Calculated properties

With ωB97X-D3(BJ), we obtain for gaseous Sn(NEtMe)2 (name: bis(ethylmethylamido)tin) a Sn-N distance (center to ligand) of 2.031 Å and a N-Sn-N angle of 99 degrees. Calculations on the intermediate in the aqueous cleavage of the Sn-N bond of Sn(OH)3-NHSn(OH)3 (a cluster model of the oxidised surface of a nitride of Sn) by HF (3 further explicit waters, etchant at 1 mol/L, a path on which the metal first binds the new group; at this point: with the bond whole and a new group other than water on the metal) with B3LYP-D4/C-PCM yield a Sn-N distance (bond to the leaving group) of 2.230 Å, a Sn-F distance (new bond) of 2.017 Å and an angle between the new bond and the bond to the leaving group of 89 degrees. Calculations on gaseous Sn(hmds)2 (name: bis(bis(trimethylsilyl)amido)tin) with ωB97X-D3(BJ) yield a Sn-N distance (center to ligand) of 2.068 Å and a N-Sn-N angle of 103 degrees. Calculations on the first transition state in the aqueous cleavage of the Sn-N bond of Sn(OH)3-NHSn(OH)3 (a cluster model of the oxidised surface of a nitride of Sn) by H2O2 (keeping its O-O bond) (3 further explicit waters, etchant at 1 mol/L, a path on which the metal first binds the new group; at this point: Sn-O forms, Sn-O breaks and H transfer) with B3LYP-D4/C-PCM yield a Sn-N distance (bond to the leaving group) of 2.152 Å, a magnitude of the imaginary frequency of 138 cm-1, a Sn-O distance (forming bond) of 2.674 Å and an angle between the forming bond and the bond to the leaving group of 80 degrees. Calculations on gaseous Sn(hmds)2⁺ (doublet, cation of: bis(bis(trimethylsilyl)amido)tin) with ωB97X-D3(BJ) yield a Sn-N distance (center to ligand) of 1.985 Å and a N-Sn-N angle of 120 degrees. Calculations on gaseous Sn(NEt2)2 with PBE0-D3(BJ) yield a Sn-N distance (centre to ligand) of 2.047 Å, an intrinsic atomic orbital charge on the central Sn of 0.65 e and a Bader charge on the central Sn of 1.08 e.